First-principles data

## Na2BaSiSe4 (I-42m)
mBEEF results
electron band mass: 0.47 m0

## Na₅H₄Cl (Immm, #71)
DFT (PBEsol) results
remark: doubtful
electron band mass: 0.54 m0

## Cd3Pb2STe4 (R3m)
HSE06 hybrid DFT results
electron band mass: 0.45 m0

## MgTiRhGa (F-43m, #216)
r2SCAN meta-GGA results
electron band mass: 1.64 m0

## CsMgZnBO₃Br₂ (R3, #146)
mBEEF results
electron band mass: 0.47 m0

## Y3Sc2AlN6 (P4/mmm)
r2SCAN meta-GGA results
electron band mass: 0.25 m0

## CsRb₃As₄H₄ (P1, #1)
TASK results
electron band mass: 0.72 m0

## Sr₂Ge (Fm-3m, #225)
HSE06 hybrid DFT results
electron band mass: 0.52 m0

## Ba2H2Br3Cl (Pm)
N12 results
remark: doubtful
electron band mass: 0.60 m0

## SrCdO2 (R-3m)
mTASK results
electron band mass: 0.34 m0

## Na₂TaNbO₆ (Imm2, #44)
r2SCAN meta-GGA results
electron band mass: 0.49 m0

## CsRb₃AuICl₂ (Pm, #6)
TM results
remark: doubtful
electron band mass: 0.76 m0